According to r²SCAN, Sr2Rh12Ge7 (P-6) has a states at the Fermi level per eV per atom of its element (Sr 4d) of 0.20, a states at the Fermi level per eV per atom of its element (Rh 4d) of 0.61, a states at the Fermi level per eV per atom of its element (Ge 4s) of 0.038 and a states at the Fermi level per eV per atom of its element (Ge 4p) of 0.25.

At the r²SCAN level, Ba2LaCu3O7 (P4mm) shows a states at the Fermi level per eV per atom of its element (Ba 5d) of 0.006, a states at the Fermi level per eV per atom of its element (La 5d) of 0.002, a states at the Fermi level per eV per atom of its element (La 4f) of 0.003, a states at the Fermi level per eV per atom of its element (Cu 3d) of 0.16 and a states at the Fermi level per eV per atom of its element (O 2p) of 0.091.

At the r²SCAN level, YCoGa6 (P4/mmm) shows a states at the Fermi level per eV per atom of its element (Y 4d) of 0.40, a states at the Fermi level per eV per atom of its element (Co 3d) of 0.62, a states at the Fermi level per eV per atom of its element (Ga 4s) of 0.027 and a states at the Fermi level per eV per atom of its element (Ga 4p) of 0.22.

At the r²SCAN level, ordered Zr1.5Ti0.5CSe (P3m1) shows a states at the Fermi level per eV per atom of its element (Zr 4d) of 0.28, a states at the Fermi level per eV per atom of its element (Ti 3d) of 0.59, a states at the Fermi level per eV per atom of its element (C 2p) of 0.026 and a states at the Fermi level per eV per atom of its element (Se 4p) of 0.024.

According to r2SCAN+rVV10, Ag3SiSe4 (I-42m) has a states at the Fermi level per eV per atom of its element (Ag 4d) of 0.61, a states at the Fermi level per eV per atom of its element (Si 3p) of 0.051 and a states at the Fermi level per eV per atom of its element (Se 4p) of 1.38.

At the r²SCAN level, TiTaPdAu (P4mm) shows a states at the Fermi level per eV per atom of its element (Ti 3d) of 0.56, a states at the Fermi level per eV per atom of its element (Ta 5d) of 0.45, a states at the Fermi level per eV per atom of its element (Pd 4d) of 0.12 and a states at the Fermi level per eV per atom of its element (Au 5d) of 0.048.

At the r²SCAN level, ZrTi2NiPd3As4 (Pm) shows a states at the Fermi level per eV per atom of its element (Zr 4d) of 0.26, a states at the Fermi level per eV per atom of its element (Ti 3d) of 0.37, a states at the Fermi level per eV per atom of its element (Ni 3d) of 0.18, a states at the Fermi level per eV per atom of its element (Pd 4d) of 0.077, a states at the Fermi level per eV per atom of its element (As 4s) of 0.004 and a states at the Fermi level per eV per atom of its element (As 4p) of 0.067.

According to r²SCAN, BaPd2Ag10 (Fmmm) has a states at the Fermi level per eV per atom of its element (Ba 5d) of 0.56, a states at the Fermi level per eV per atom of its element (Pd 4d) of 0.29 and a states at the Fermi level per eV per atom of its element (Ag 4d) of 0.044.